Calculations on a Nb₅C₂(3 1 -1) slab in No. 15 with DFT-LDA yield a surface energy σ of 3.00 J m-2.
With r²SCAN, we obtain for a CuNi₆Zr₂(2 6 -1) slab in No. 12 (nonmagnetic calculation) a surface energy σ of 2.33 J m-2.
With r²SCAN, we obtain for an Al₂MgGeN₄(1 2 0) slab in No. 31 a surface energy σ of 2.14 J m-2.
Calculations on the (130) surface of Hf3SiN in Cmcm with r²SCAN yield a surface energy σ of 1.78 J m-2.
With r²SCAN, we obtain for the (110) surface of alpha-MnMoO4 in C2/m a surface energy σ of 0.26 J m-2.
With r²SCAN, we obtain for an AlGaZnO₄(1 1 0) slab in No. 63 a surface energy σ of 1.23 J m-2.
With r²SCAN, we obtain for the (01-12) surface of Sn2NbAsP6O24 in R3 (remark: may be polar) a surface energy σ of 0.99 J m-2.
With r²SCAN, we obtain for an Al₇Ag₂Ca₃(11-26) slab in No. 166 a surface energy σ of 1.02 J m-2.
With r²SCAN, we obtain for the (110) surface of Ni7Pd in Fm-3m a surface energy σ of 2.26 J m-2.
With r²SCAN, we obtain for an IrTaTi₄(2 0 3) slab in No. 123 a surface energy σ of 2.27 J m-2.
Calculations on a V₇Cu₁₆AgCs₈Se₃₂(0 0 1) slab in No. 1 with r²SCAN+rVV10 yield a surface energy σ of 0.43 J m-2.
Calculations on a TaZr₂C₂(1 0 -1) slab in No. 15 with r²SCAN yield a surface energy σ of 1.99 J m-2.
Calculations on the (20-1) surface of Ni2CuB in C2/m (no spin) with RPBE yield a surface energy σ of 1.59 J m-2.
With r²SCAN+rVV10, we obtain for a BiSn₂Ga(1 0 0) slab in No. 122 a surface energy σ of 0.65 J m-2.
Calculations on a MnW₂B₂(3 0 1) slab in No. 127 with r²SCAN yield a surface energy σ of 3.35 J m-2.
With r²SCAN+rVV10, we obtain for a Cd₄Te₃Se(3 3 1) slab in No. 215 a surface energy σ of 0.47 J m-2.
Calculations on a VP₂O₇(0 0 1) slab in No. 15 with r²SCAN+U yield a surface energy σ of 0.83 J m-2.
With r²SCAN, we obtain for a SnTiO₃(3 1 0) slab in No. 87 a surface energy σ of 0.32 J m-2.
Calculations on a dichromium boride(1 1 1) slab in No. 70 with r²SCAN yield a surface energy σ of 3.29 J m-2.
With r²SCAN+rVV10, we obtain for a NiTaNa₂Se₄(2 0 1) slab in No. 15 (remark: perhaps lowered by a distortion) a surface energy σ of 0.23 J m-2.
Calculations on the (110) surface of TiTaTc2 in Fm-3m with r²SCAN yield a surface energy σ of 2.96 J m-2.
With r²SCAN, we obtain for an Au₃RbSe₂(11-20) slab in No. 164 a surface energy σ of 0.28 J m-2.
With r²SCAN+rVV10, we obtain for a Mg₂AsN₃(1 1 0) slab in No. 36 a surface energy σ of 1.86 J m-2.
Calculations on the (221) surface of V6CoSi in Pm-3 (no spin) with r²SCAN yield a surface energy σ of 2.93 J m-2.
Calculations on the (100) surface of Cu8Al7NbO16 in R-3m with r²SCAN yield a surface energy σ of 0.81 J m-2.
With r²SCAN, we obtain for the (221) surface of La2Pd2Pb in P4/mbm a surface energy σ of 0.98 J m-2.
With r²SCAN, we obtain for an Au₂Ca(1 1 2) slab in No. 74 a surface energy σ of 0.83 J m-2.
Calculations on a HgCu₂SiSe₂S₂(0 0 1) slab in No. 5 with r²SCAN yield a surface energy σ of 0.39 J m-2.
With r²SCAN, we obtain for an IrNbTa₂(3 3 1) slab in No. 225 a surface energy σ of 2.95 J m-2.
With r²SCAN+rVV10, we obtain for a SnBeCu₂Te₄(2 1 1) slab in No. 121 a surface energy σ of 0.53 J m-2.
With r²SCAN, we obtain for the (130) surface of Hf3PdC in Cmcm a surface energy σ of 1.97 J m-2.
With r²SCAN, we obtain for a Fe₄V(1 0 2) slab in No. 69 a surface energy σ of 2.57 J m-2.